At the HSE06 level, a Lu substitutional on Hf paired with a F substitutional on O in baddeleyite-type HfO₂ (charge -1, spin 1/2, on the O site with 3 Hf at a mean 2.08 Å, about C1 symmetry, nucleus: Hf with 7 O at 2.04 to 2.24 Å, 3.53 Å from the atom with the most spin) (remark: hardly checked against measurements for such a metal; the orbital term is left out, and may be large; the isotropic part lacks core polarization) shows an isotropic hyperfine coupling constant of ¹⁷⁷Hf of 12.3 MHz and a ¹⁷⁷Hf anisotropic hyperfine parameter b (A∥ = a + 2b) of -0.35 MHz.
According to DD-r²SCAN, the Na interstitial paired with an Al substitutional on Si in α-quartz O₂Si (lowest-energy configuration for each charge state) (remark: not checked against measurements) has a relaxation volume for q = +1, EF at the VBM of 21.9 Å³ and a relaxation volume at charge +1, Fermi level at the bottom of the conduction band of 42.6 Å³.